{"compound": "MnBaNa₂P₂O₈", "space_group": "P-3m1, trigonal", "method": "r2SCAN50", "maximum atom-resolved spin moment [μ_B]": 4.677}
{"compound": "Hf2TiV2Se10", "space_group": "P-3m1", "method": "HSE06", "maximum atom-resolved spin moment [μ_B]": 1.407}
{"compound": "C₁₄H₂₆NiO₆", "space_group": "P-1, triclinic", "method": "LDA+U", "maximum atom-resolved spin moment [μ_B]": 1.768}
{"compound": "gadolinium fluoride (GdF₃)", "space_group": "P6₃/mmc, hexagonal", "method": "PBEsol", "remark": "doubtful", "maximum atom-resolved spin moment [μ_B]": 6.822}
{"compound": "gadolinium molybdenum oxide (Gd₂MoO₆)", "space_group": "I-42m, tetragonal", "method": "M06-SX", "maximum atom-resolved spin moment [μ_B]": 6.892}
{"compound": "cubic double perovskite TaCrSr₂O₆", "system": "ferromagnetic (111) planes stacked antiferromagnetically", "method": "PBEsol", "maximum atom-resolved spin moment [μ_B]": 2.576, "energy relative to the FM-initialized state [meV per Cr atom]": -64.62}
{"compound": "potassium manganese fluoride (K₂MnF₅)", "space_group": "P4/mmm, tetragonal", "method": "LDA+U", "remark": "not the ground state", "maximum atom-resolved spin moment [μ_B]": 3.730}
{"compound": "Sr3CuPtO6", "space_group": "C2/c", "method": "HSE06", "maximum atom-resolved spin moment [μ_B]": 0.679}